| Compound | Case | Method | Remark | Result |
|---|---|---|---|---|
| clean Si(001)-(2×1) with one subsurface Sb atom just below the reaction site | reaction GeH4(g) → GeH3* + H* (dissociative adsorption) at the two atoms of one dimer (bare Si and bare Si), 2.36 nm² surface cell | r2SCAN+rVV10 | - | transition-state interatomic distance of the Ge–Si bond made in the reaction 2.92 Å; transition-state interatomic distance of the H–Si bond made in the reaction 1.59 Å; TS bond length of the Ge–H bond that is cleaved 1.86 Å; lower bound on the imaginary frequency of the transition state 215 cm^-1 |
| 2×1-reconstructed Si(001), otherwise H-terminated | reaction GeH4(g) → GeH3* + H* (dissociative adsorption) at neighbouring atoms of two dimers in one row (bare Si and bare Si), 2.36 nm² surface cell | r2SCAN+rVV10 | the saddle may be that of another motion | transition-state interatomic distance of the Ge–Si bond made in the reaction 3.44 Å; transition-state interatomic distance of the H–Si bond made in the reaction 1.78 Å; TS bond length of the Ge–H bond that is cleaved 1.68 Å; lower bound on the imaginary frequency of the transition state 44 cm^-1 |
| clean Si(001)-(2×1) with one subsurface Sn atom just below the reaction site | reaction GeH4(g) → GeH3* + H* (dissociative adsorption) at the two atoms of one dimer (bare Si and bare Si), 2.36 nm² surface cell | r2SCAN+rVV10 | - | transition-state interatomic distance of the Ge–Si bond made in the reaction 2.96 Å; transition-state interatomic distance of the H–Si bond made in the reaction 1.58 Å; TS bond length of the Ge–H bond that is cleaved 1.86 Å; lower bound on the imaginary frequency of the transition state 251 cm^-1 |
| otherwise clean Si0.5Ge0.5(001)-(2×1) coherently strained to Si (−2.0% strain) | reaction Ge2H5* → GeH2* + GeH3* (decomposition of an adsorbed fragment; the group's GeH3 moves to a surface Si atom that is two bonds from its site, and its Ge atom bonds to a surface Si atom that is bonded to its site) at the two atoms of one dimer (Si-Ge2H5 and Si-H), 2.36 nm² surface cell | r2SCAN+rVV10 | one random arrangement of the alloy; the saddle covers only part of the step | TS bond distance Ge-Si, shorter of the two bonds formed in the reaction 2.58 Å; distance between Ge and Si at the transition state, the longer of two bonds the reaction forms 2.64 Å; TS bond length of the Ge–Ge bond that is cleaved 3.75 Å; lower bound on the imaginary frequency of the transition state 134 cm^-1 |